HSE06 ΔSCF on r2SCAN+rVV10 geometries run on α-cristobalite SiO₂(101) with 4.9 Q³ silanols/nm², C atom (in C7H15N2, which has no bond to the surface; bonded to N and 2 C; one of 2 alike) of reacted N,N'-dimethyl-2,4-pentanediimine (enamine) (turned into C7H15N2 (with H from the slab, with no bond to the surface)), coverage 0.61 × 10¹⁴ cm⁻² (remark: not checked against measurements; other products may be lower) finished: core-level C 1s binding-energy shift (relative to C bonded to N and 2 C in gaseous Hnacnac, 1.34, 1.38 and 1.50 Å from its heavy neighbours) = 1.33 eV